Ca2PtAl3 in R-3m
functional: DFT-PBEsol
density of states within about 0.4 eV of the Fermi level: 0.466 states/eV per atom
shear modulus (Hill average): 53.14 GPa
Young's modulus (Hill average): 131.0 GPa
elastic constant C11: 148.4 GPa
elastic constant C12: 44.37 GPa
elastic constant C13: 45.95 GPa

B2 PdIn, iron substituting for palladium (Fe_Pd), 1 out of 16
functional: DFT (LDA)
density of states within about 0.4 eV of the Fermi level: 0.387 states/eV per atom
spin polarisation near the Fermi level: -10.10 %
largest spin moment on one atom: 2.258 μB

VPt3Te8 in P-3m1, trigonal
functional: TASK
density of states within about 0.4 eV of the Fermi level: 0.405 states/eV per atom
spin polarisation near the Fermi level: 44.13 %
largest spin moment on one atom: 2.419 μB

Au7Ag6 in R-3m, rhombohedral
functional: vdW-DF-C09
density of states within about 0.4 eV of the Fermi level: 0.266 states/eV per atom

La4Si3 in I-43d, cubic, neutral interstitial nitrogen (N_i), cell size N_atoms = 28
functional: HSEsol
density of states within about 0.4 eV of the Fermi level: 0.378 states/eV per atom

V5Co in Cmmm, orthorhombic
functional: r²SCAN+rVV10
density of states within about 0.4 eV of the Fermi level: 1.044 states/eV per atom

CaIn3 in P63/mmc, hexagonal
functional: DFT-HSE06
density of states within about 0.4 eV of the Fermi level: 0.449 states/eV per atom

MgScPd4Sn2 in R-3m, rhombohedral, neutral antisite magnesium on the scandium sublattice (Mg_Sc), cell size N_atoms = 32
functional: DFT-PBEsol
density of states within about 0.4 eV of the Fermi level: 0.406 states/eV per atom